Calculated properties

In the lab, Rb (Im-3m) shows a C11 of 2.96 GPa (single crystal, 298 K), a C12 of 2.5 GPa (cubic, single crystal, 170 K) and a C44 of 1.71 GPa (cubic, single crystal, 170 K).
Q: What does BLYP give for Rb (#229) (remark: from a calculation that gave no moduli)?
A: The second-order elastic constant C$_{11}$ is 2.4 GPa, the second-order elastic constant C$_{12}$ is 2.4 GPa, the second-order elastic constant C$_{13}$ is 2.4 GPa, the second-order elastic constant C$_{33}$ is 2.4 GPa, the second-order elastic constant C$_{44}$ is 1.5 GPa and the second-order elastic constant C$_{66}$ is 1.5 GPa.

Q: What does r2SCAN+rVV10 give for a hexagonal MoS$_2$(0001)/Si$_2$N$_2$O(100) junction?
A: The shortest film–substrate distance is 3.00 angstrom and the dipole potential step across the interface is 0.04 eV.

Task: estimate the r2SCAN result for HgRa$_3$Ge$_2$O$_8$ (#164).
Answer: electric field gradient (EFG) V$_{zz}$ at mercury nuclei -7.83 ×10²¹ V/m², EFG asymmetry (Hg) 0.00, magnitude of C$_Q$(Hg) 73.2 MHz and highest Hg NQR frequency 36.6 MHz

Q: What does r2SCAN + spin-orbit coupling give for alpha-La$_2$S$_3$ (remark: The undoped crystal's own electrons and holes change the coefficient by 10 μV/K or more up to 10¹⁸ per cm³ at 900 K, and the second set's often at heavier doping and lower temperature too. Those values hang on the gap, and on giving electrons and holes the same relaxation time. r2SCAN usually makes a gap too narrow. HSE06 gives these bands a gap of 1.68 eV)?
A: The intrinsic σ/τ along the a axis at 600 K is 2.3e-05 ×10¹⁸ per Ω m s, the intrinsic electrical conductivity in the b direction divided by the relaxation time at 600 K is 2.1e-05 ×10¹⁸ per Ω m s and the c-axis electrical conductivity per relaxation time σ/τ of the undoped material at 600 K is 2.3e-05 ×10¹⁸ per Ω m s.